Calculated properties

DFT-PBEsol predicts that Sc-doped rocksalt AlN with 27.1% of the cation sites substituted (zero pressure, one Al35Sc13N48 SQS) (remark: the same calculation in r2SCAN+rVV10 missed its lab check) has an energy above the wurtzite phase of 61.6 meV per formula unit. RPBE-D3//r2SCAN+rVV10 predicts that SiH2(NMe2)2 adsorbed on amorphous SiO2 with 4.1 OH per nm² (non-dissociative adsorption, θ = 0.69 nm⁻²) (remark: the same calculation in r2SCAN+rVV10 missed its lab check; one small patch, and a learned potential made the glass; the surface is metastable, as it has a lower form) has an adsorption energy, defined as E(adsorbate/surface) − E(surface) − E(free adsorbate) of -1.01 eV. RPBE//rev-vdW-DF2 predicts that SiCl(ads) on Cu(111) (in-plane cell area 0.9 nm²) has an adlayer formation energy per adsorbate at 1.1 nm⁻², from SiH4(g), HCl(g) and H2(g) of -0.54 eV, an adlayer formation energy per adsorbate at 3.3 nm⁻², from SiH4(g), HCl(g) and H2(g) of -0.82 eV, an adlayer formation energy per adsorbate at 4.4 nm⁻², from SiH4(g), HCl(g) and H2(g) of -0.81 eV, an adlayer formation energy per adsorbate at 5.5 nm⁻², from SiH4(g), HCl(g) and H2(g) of -0.78 eV, an adlayer formation energy per adsorbate at 6.7 nm⁻², from SiH4(g), HCl(g) and H2(g) of -0.68 eV and an adlayer formation energy per adsorbate at 10.0 nm⁻², from SiH4(g), HCl(g) and H2(g) of -0.37 eV. LAK on r2SCAN geometries predicts that a Ga atom (neighbours O at 1.80, 1.88, 1.90 and 1.94 Å; nearest metal Ga at 2.84 Å; 2.12 Å from the defect) at an O vacancy (charge +1; the missing O was bonded to 3 Ga; nearest metals Ga at 1.7 Å, Ga at 2.1 Å, Ga at 2.4 Å, Ga at 2.6 Å and Ga at 3.3 Å) in amorphous Ga2O3 (remark: not checked against measurements; a learned potential made the glass; the isotropic part lacks core polarization; this form is never the stable one in HSE06) has an isotropic ⁶⁹Ga hyperfine interaction A_iso of 101 MHz, a smallest-magnitude ⁶⁹Ga A-tensor principal value of 85.0 MHz, a principal ⁶⁹Ga hyperfine coupling constant of intermediate magnitude of 86.0 MHz and a ⁶⁹Ga hyperfine principal value (largest in magnitude) of 134 MHz.